We ran r²SCAN+rVV10 on NaLiBe2F6 in C2/c, monoclinic and found that its E_f is -3.41 eV/atom.
When B1 YbTe is calculated with DFT (PBE), the E_f is -1.52 eV/atom.
We ran r²SCANh on La5Lu3Hf8O28 in Pm, monoclinic and found that its E_f is -3.84 eV/atom.
When PaRu2Tl in Fm-3m, cubic is calculated with r2SCAN meta-GGA, the E_f is -0.20 eV/atom.
We ran r2SCAN meta-GGA on CaAuPb in Pnma, orthorhombic and found that its E_f is -0.67 eV/atom.
When KSrCl3 in Cmcm is calculated with r²SCAN+rVV10, the E_f is -2.65 eV/atom.
When CaY3H6 in R-3m, rhombohedral is calculated with DFT (PBE), the E_f is -0.59 eV/atom.
When ordered Sn0.5Ge0.5S in Pmc2_1, orthorhombic is calculated with r²SCAN+rVV10, the E_f is -0.39 eV/atom.
We ran r2SCAN meta-GGA on Hf6CoIn in P4mm, tetragonal and found that its E_f is -0.16 eV/atom.
When ZrNb5B4 in P4/m, tetragonal (ISPIN = 1) is calculated with DFT (PBE), the E_f is -0.59 eV/atom.
We ran r2SCAN meta-GGA on HgVS2 in P2/c, monoclinic and found that its E_f is -0.79 eV/atom.
We ran DFT (PBE) on ThFe2Si2 in I4/mmm, tetragonal and found that its E_f is -0.71 eV/atom.
When La2Mn6O9 in R-3 is calculated with r²SCAN+U, the E_f is -2.35 eV/atom.
We ran r²SCAN+U on MgCr2O7 in C2 and found that its E_f is -1.93 eV/atom.
When LiPt2AlO6 in R3, rhombohedral is calculated with r²SCAN+rVV10, the E_f is -1.52 eV/atom.
When CsCrO2 in I-42d, tetragonal is calculated with r2SCAN meta-GGA, the E_f is -1.89 eV/atom.